First-principles data

Within DFT-PBEsol, Li2In2TaNb3N8 [C222] (remark: doubtful: the average over energy may be far from the value at the Fermi level itself, and can even change the other way) is found to have a DOS within ~0.4 eV of EF of 0.271 states/eV per atom. ScTi3N4 [No. 221] was studied in DFT-PBE, where its DOS within ~0.4 eV of EF equals 0.400 states/eV per atom. An Al dopant on a Si site (site 4 of 6) in HfZrTi2Si8 [No. 5] (on 1 of 24 sublattice sites) was studied in DFT-PBEsol (remark: doubtful: it relaxed to a cell whose proportions differ from the given one's by over 8%), where its DOS within ~0.4 eV of EF equals 0.264 states/eV per atom. A neutral Si vacancy (site 3 of 3) in Zr2TaCo2Si3 [Cmc21] (48-atom cell) was studied in r2SCAN+rVV10, where its DOS within ~0.4 eV of EF equals 0.643 states/eV per atom.